First-principles data

substitutional S on Ti sites at the (011) twin boundary in C54 TiSi₂, 3.53 solute atoms per nm², with a the shortest axis and c the longest / r2SCAN + Landauer transport (remark: this method missed its lab check on pure metals' clean boundaries; may not be converged) / solute-induced increase in specific grain boundary resistance: 1.15 fΩ m² / area-specific resistance: 1.98 fΩ m² / mean electron reflectance: 54.7 % / area-normalised Landauer conductance, G/A: 0.2767 ×10¹⁵ S/m²
Cu at the Σ3(110) twist GB in bcc Mo, substitutional (Mo replaced), solute loading 1.19 atoms per nm² / PBEsol + Landauer transport (remark: the same calculation in r2SCAN missed its lab check on pure metals' clean boundaries; may not be converged) / solute-induced increase in specific grain boundary resistance: 0.054 fΩ m² / area-specific resistance: 0.796 fΩ m² / mean electron reflectance: 48.8 % / area-normalised Landauer conductance, G/A: 0.6132 ×10¹⁵ S/m²
Cu at the (11-24)[1-100] symmetric tilt grain boundary in hcp Ru, substituting for Ru, 3.1 solute atoms per nm² / r2SCAN + Landauer transport (remark: this method missed its lab check on pure metals' clean boundaries; may not be converged) / solute-induced increase in specific grain boundary resistance: -0.077 fΩ m² / area-specific resistance: 0.665 fΩ m² / mean electron reflectance: 54.0 % / area-normalised Landauer conductance, G/A: 0.8109 ×10¹⁵ S/m²
Mn substituting for Ni at the Σ3 (111)[11̄0] symmetric tilt grain boundary in CsCl-type NiAl, solute coverage 3.52 atoms/nm² / LDA + Landauer transport (remark: the same calculation in r2SCAN missed its lab check on pure metals' clean boundaries; what a magnetic solute adds depends strongly on the functional; may not be converged) / solute-induced increase in specific grain boundary resistance: 0.44 fΩ m² / area-specific resistance: 1.12 fΩ m² / mean electron reflectance: 54.8 % / area-normalised Landauer conductance, G/A: 0.4906 ×10¹⁵ S/m²
magnesium on the Al sublattice at the Σ5 (210)[001] symmetric tilt grain boundary in L1₂-ordered Al₃Sc, solute coverage 0.89 atoms/nm² / LAK + Landauer transport (remark: the same calculation in r2SCAN missed its lab check on pure metals' clean boundaries; may not be converged) / solute-induced increase in specific grain boundary resistance: 0.11 fΩ m² / area-specific resistance: 1.67 fΩ m² / mean electron reflectance: 49.0 % / area-normalised Landauer conductance, G/A: 0.2932 ×10¹⁵ S/m²
O at the Σ7 (111) twist grain boundary in fcc Cu, interstitial, 2.58 solute atoms per nm² / LAK + Landauer transport (remark: the same calculation in r2SCAN missed its lab check on pure metals' clean boundaries; the solute changed the boundary's structure; may not be converged) / solute-induced increase in specific grain boundary resistance: 0.32 fΩ m² / area-specific resistance: 0.425 fΩ m² / mean electron reflectance: 32.1 % / area-normalised Landauer conductance, G/A: 0.7566 ×10¹⁵ S/m²
H at the Σ3 (112)[1-10] symmetric tilt grain boundary in fcc Rh, interstitial, 5.65 solute atoms per nm² / PBEsol + Landauer transport (remark: the same calculation in r2SCAN missed its lab check on pure metals' clean boundaries; may not be converged) / solute-induced increase in specific grain boundary resistance: -0.017 fΩ m² / area-specific resistance: 0.369 fΩ m² / mean electron reflectance: 45.8 % / area-normalised Landauer conductance, G/A: 1.243 ×10¹⁵ S/m²
Ta substituting for Mo at the (112)[1-10] symmetric tilt grain boundary in C11b MoSi2, 1.22 solute atoms per nm² / r2SCAN + Landauer transport (remark: this method missed its lab check on pure metals' clean boundaries; may not be converged; sensitive to the cell, as the crystal has few channels) / solute-induced increase in specific grain boundary resistance: 6.1 fΩ m² / area-specific resistance: 20.9 fΩ m² / mean electron reflectance: 73.1 % / area-normalised Landauer conductance, G/A: 0.03492 ×10¹⁵ S/m²
S-doped asymmetric Σ75 (3 4̄ 0)/(2 1̄1 10) grain boundary (52.2°) in CsCl-type RuAl, energetically lowest configuration sampled, 3.0 solute atoms per square nanometre / LAK + Landauer transport (remark: the same calculation in r2SCAN missed its lab check on pure metals' clean boundaries; the solute changed the boundary's structure) / solute-induced increase in specific grain boundary resistance: 0.347 fΩ m² / area-specific resistance: 1.76 fΩ m² / mean reflection coefficient for electrons arriving from the (3 4̄ 0) grain: 70.4 % / mean reflection coefficient for electrons arriving from the (2 1̄1 10) grain: 70.6 % / area-normalised Landauer conductance, G/A: 0.4004 ×10¹⁵ S/m²
substitutional Sn on Co sites at the Σ11 (113)[11̄0] STGB in fluorite CoSi₂, solute coverage 1.07 atoms/nm² / r2SCAN + Landauer transport (remark: this method missed its lab check on pure metals' clean boundaries; may not be converged) / solute-induced increase in specific grain boundary resistance: 0.53 fΩ m² / area-specific resistance: 2.52 fΩ m² / mean electron reflectance: 66.9 % / area-normalised Landauer conductance, G/A: 0.2655 ×10¹⁵ S/m²
substitutional S (Si site) at the (111) twin boundary of NiSi in the MnP structure, solute coverage 0.88 atoms/nm² / r2SCAN + Landauer transport (remark: this method missed its lab check on pure metals' clean boundaries; may not be converged) / solute-induced increase in specific grain boundary resistance: 0.010 fΩ m² / area-specific resistance: 1.56 fΩ m² / mean electron reflectance: 48.9 % / area-normalised Landauer conductance, G/A: 0.3131 ×10¹⁵ S/m²
Mn at the Σ = 9 (221)[11̄0] symmetric tilt grain boundary in fcc Ir, substitutional (Ir replaced), solute loading 4.51 atoms per nm² / PBEsol + Landauer transport (remark: the same calculation in r2SCAN missed its lab check on pure metals' clean boundaries; what a magnetic solute adds depends strongly on the functional; may not be converged) / solute-induced increase in specific grain boundary resistance: 0.135 fΩ m² / area-specific resistance: 0.745 fΩ m² / mean electron reflectance: 59.5 % / area-normalised Landauer conductance, G/A: 0.7989 ×10¹⁵ S/m²
Ni at the Σ7 (321)[-111] symmetric tilt grain boundary in bcc W, substituting for W, 2.66 solute atoms per nm² / r2SCAN + Landauer transport (remark: this method missed its lab check on pure metals' clean boundaries; the solute changed the boundary's structure; may not be converged) / solute-induced increase in specific grain boundary resistance: 0.24 fΩ m² / area-specific resistance: 1.41 fΩ m² / mean electron reflectance: 54.0 % / area-normalised Landauer conductance, G/A: 0.3818 ×10¹⁵ S/m²
θ-CuAl₂ (101)[010] symmetric tilt grain boundary with Ti replacing Al, solute coverage 4.34 atoms/nm² / PBEsol + Landauer transport (remark: the same calculation in r2SCAN missed its lab check on pure metals' clean boundaries; a lower structure of the clean boundary exists; may not be converged) / solute-induced increase in specific grain boundary resistance: 0.603 fΩ m² / area-specific resistance: 1.24 fΩ m² / mean electron reflectance: 55.6 % / area-normalised Landauer conductance, G/A: 0.4486 ×10¹⁵ S/m²